Simulation summary

Formula & Case & Functional & Remark & Mixing enthalpy ΔH$_{mix}$ with respect to GaS and GaSe in the same 2D structure [meV/atom] \\
\hline
Ga$_8$SeS$_7$ & two-dimensional structure & DFT (PBEsol) & doubtful: the cell and its end members may not have kept one structure & 1.921 \\